First-principles data

At the r²SCAN level, K<sub>2</sub>TlAsF<sub>6</sub> (space group No. 146) shows a harmonic average of the effective mass of holes over crystal directions of 1.669 m_0.
At the HSE03 level, Hf<sub>2</sub>TiSe<sub>3</sub>S<sub>3</sub> (space group No. 1) shows a harmonic average of the effective mass of holes over crystal directions of 0.294 m_0.
According to r2SCAN+D4, Zn4SeTe3 (space group Pmm2) (remark: doubtful) has a harmonic average of the effective mass of holes over crystal directions of 0.253 m_0.
According to GGA-PBEsol, ordered Mg<sub>0.5</sub>Cd<sub>0.5</sub>SiS<sub>3</sub> (space group No. 146) has a harmonic average of the effective mass of holes over crystal directions of 0.659 m_0, a VRH shear modulus G of 35.34 GPa, an E<sub>VRH</sub> of 93.14 GPa, a maximum zone-centre phonon frequency ω<sub>max</sub> of the modelled cell of 455.8 1/cm, an E<sub>mix</sub> (ref. MgSiS<sub>3</sub> and CdSiS<sub>3</sub>, both R-3) of 2.704 meV per atom and a Poisson's ratio (Voigt–Reuss–Hill average) of 0.318.